Computed values

## ZrVP (space group Pnma), (210) surface plane, terminated by P over Zr
r2SCAN results
surface energy per unit area: 2.06 J m-2

## BeGeAsP (space group Cc), (001) surface plane, terminated by half a plane of AsP over BeGe, from the bulk band edges
r2SCAN results
electron affinity χ: 4.48 eV

## gallium germanium telluride (GaGeTe) (space group R-3m), N$_\text{Te}$, in the growth that favours it most
r2SCAN+rVV10 with HSE06 band edges results
formation energy in the 0 charge state with the Fermi level at the valence band maximum: 1.97 eV
formation energy in the -1 charge state with the Fermi level at the valence band maximum: 1.99 eV

## ScAu (space group Pm-3m), (111) surface, ending in Sc over Au
r2SCAN results
E$_{vac}$ − E$_F$: 2.76 eV

## 4H-germanium, Ge$_\text{i}$, in the growth that favours it most
r2SCAN with HSE06 band edges results
remark: further charges may be stable
formation energy with the Fermi level at midgap: 3.21 eV

## epsilon1-Cu3Ge (space group Pmmn), (010) surface, ending in CuGe over 2 Cu
r2SCAN results
E$_{vac}$ − E$_F$: 4.53 eV
expt.: Cu3Ge (ε1 (orthorhombic), Pmmn): work function = 4.47 eV (film, epitaxial on c-plane sapphire, twinned, average over surface, KPFM)

## C9H5CrNO4 (space group P21/c), N vacancy
r2SCAN+rVV10 with HSE06 band edges results
unpaired-electron count n$_{unp}$ at a net charge of 0: 1
unpaired-electron count n$_{unp}$ at a net charge of -1: 0.00

## TlAgTe (space group Pnma), (100) surface plane, terminated by Te over Ag, from the bulk band edges
r2SCAN+rVV10 results
electron affinity χ: 4.22 eV

## Au$_2$SiS$_3$ (space group Cmc2$_1$)
r2SCAN+rVV10 results
volume per atom: 22.3 A^3/atom

## L10 CoPt, dilute-limit As incorporation
r2SCAN results
remark: it replaces Co; with a chemical potential of -0.1 eV for the replaced atom
enthalpy of solution from the pure element: 0.14 eV

## alpha-Sr$_2$CrO$_4$
r2SCAN+U results
ΔE$_f$: -2.79 eV atom⁻¹

## ZnMn$_4$O$_8$ (space group R-3m), (0001) surface plane, terminated by 4 O over 4 Mn and, on the other side, terminated by Zn over 4 O
r2SCAN results
average surface energy: 0.69 J m-2
average isotropic surface stress (positive = tensile): 0.9 N/m

## BaTi4(PO4)6 (space group R-3)
r2SCAN results
ΔE$_f$: -2.85 eV atom⁻¹

## Mn$_7$ZnN$_2$ (space group P4/mmm), (101) surface plane, terminated by half a plane of MnZn over Mn$_2$N
r2SCAN results
outward relaxation of surface Mn atoms relative to the slab center: 0.03 Å
outward relaxation of surface Zn atoms relative to the slab center: -0.30 Å

## CdAl4O7 (space group C2/c), (111) surface, ending in O over Cd, Al and O
r2SCAN results
energy of occupied surface states above the valence band maximum: 0.77 eV
energy separation of unfilled surface states below the conduction-band bottom: 0.11 eV
mean tensile surface stress (τ$_{11}$ + τ$_{22}$)/2: 0.6 N/m

## rutile tin dioxide, Ga$_\text{Sn}$
HSE06 results
remark: further charges may be stable
(0/+) level relative to the valence band maximum: 0.41 eV
donor ionization energy (0/+): 2.43 eV
acceptor ionization energy (-/0): 0.65 eV
(-/0) level's depth below the conduction band minimum: 2.19 eV

## IrIn$_3$ (space group P4$_2$/mnm), (111) surface plane, terminated by half a plane of In over In
r2SCAN results
E$_{vac}$ − E$_F$: 4.11 eV

## Ba4TiSb4 (space group P42/nmc), Ti vacancy
HSE06 results
(0/2+) level relative to the valence band maximum: 0.32 eV
(0/2+) level's depth below the conduction band minimum: 0.76 eV
(2-/0) level relative to the valence band maximum: 0.77 eV
(2-/0) level's depth below the conduction band minimum: 0.32 eV
(4-/2-) level relative to the valence band maximum: 0.92 eV
(4-/2-) level's depth below the conduction band minimum: 0.17 eV

## TiSnO$_4$ (space group I4$_1$md), (100) surface plane, terminated by O over TiSnO$_2$
r2SCAN results
energy separation of unfilled surface states below the conduction-band bottom: 0.28 eV
mean tensile surface stress (τ$_{11}$ + τ$_{22}$)/2: 1.0 N/m

## YNi$_6$Si$_6$ (space group P-4b2), (001) surface plane, terminated by 2 Si over 2 Ni
r2SCAN results
E$_{vac}$ − E$_F$: 5.02 eV

## Ba$_4$In$_2$Te$_2$S$_5$ (space group P4/mbm), (101) surface plane, terminated by Ba over Te
r2SCAN+rVV10 results
computed surface electronic gap: 2.08 eV

## CsTmZnTe$_3$ (space group Cmcm), Zn$_\text{Tm}$
r2SCAN+rVV10 with HSE06 band edges results
remark: further charges may be stable
PL band width W(300 K) for electron capture by the 0 state: 0.30 eV

## ScB4 (space group P4/mbm), neutral B vacancy, site 4e at 0 0 0.2, B-rich
r2SCAN results
formation energy before relaxation: 2.73 eV
Δμ$_{tot}$: 0.0 μB

## Tl3Pm2ErTe6 (space group C2/m), Er and Pm on each other's sites, charge: 0
r2SCAN+rVV10 results
antisite pair formation energy (nearby sites): 0.00 eV

## InAl$_3$As$_4$ (space group P-43m), As$_\text{In}$
DD-RSH-CAM results
zero-phonon transition energy for hole capture by the q = 0 defect: 1.23 eV
relaxation energy for hole capture in charge state 0: 0.15 eV
average phonon energy ⟨ħω⟩ for hole trapping at a defect of charge 0: 35 meV
HR factor S, lower limit (h⁺ capture, charge state 0): 4.3
classical energy barrier for hole capture by multiphonon emission at charge 0: 1.92 eV
PL peak position for radiative hole capture by the 0 charge state: 1.08 eV

## SrGeTeO$_6$ (space group P312), H$_\text{i}$, in the growth that favours it most
r2SCAN with HSE06 band edges results
formation energy with the Fermi level at midgap: 0.22 eV

## ZrSnF$_6$ (space group P2/c), (011) surface plane, terminated by F over F and ZrF
r2SCAN+rVV10 results
outward relaxation of surface F atoms relative to the slab center: -0.03 Å

## MnPtS$_4$ (space group C2/m), (100) surface plane, terminated by 2 S over MnPt, from the bulk band edges
HSE06 results
electron affinity χ: 5.22 eV

## AgTaS$_3$ (space group Cmcm), H$_\text{i}$, in the growth that favours it most
r2SCAN with HSE06 band edges results
formation energy with the Fermi level at midgap: 1.22 eV

## Cu$_2$MgO$_4$ (space group I4$_1$/a), (211) surface plane, terminated by O over O and MgO, from the bulk band edges
r2SCAN results
valence band maximum below the vacuum level: 6.94 eV

## MgZr$_2$C (space group P6$_3$/mmc), (10-11) surface plane, terminated by Zr over C
r2SCAN results
E$_{vac}$ − E$_F$: 3.49 eV

## AgInP$_2$Se$_6$ (space group P-31c), As$_\text{Se}$
r2SCAN+rVV10 with HSE06 band edges results
zero-phonon transition energy for hole capture by the q = -1 defect: 0.87 eV
relaxation energy for hole capture in charge state -1: 0.26 eV
average phonon energy ⟨ħω⟩ for hole trapping at a defect of charge -1: 26 meV
HR factor S, lower limit (h⁺ capture, charge state -1): 10.1
classical energy barrier for hole capture by multiphonon emission at charge -1: 0.36 eV
PL peak position for radiative hole capture by the -1 charge state: 0.61 eV